DFT results

| Crystal | Symmetry | System | Theory | Remark | Distance between the Ta-Ta neighbours that the load stretches most (at 20% biaxial strain) [Å] | Distance between the Ta-Ta neighbours that the load stretches most (at 22% biaxial strain) [Å] | Distance between the Ta-Ta neighbours that the load stretches most (at 24% biaxial strain) [Å] | Distance between the Ta-Ta neighbours that the load stretches most (at 26% biaxial strain) [Å] | Distance between the Ta-Ta neighbours that the load stretches most (at 28% biaxial strain) [Å] | Distance between the Ta-Ta neighbours that the load stretches most (at 30% biaxial strain) [Å] |
|---|---|---|---|---|---|---|---|---|---|---|
| Ta | Im-3m, #229 | under equibiaxial tensile strain in the (111) plane, relaxed along the normal | DFT (r2SCAN) | past the first instability in r2SCAN | 3.345 | 3.397 | 3.448 | 3.500 | 3.551 | 3.603 |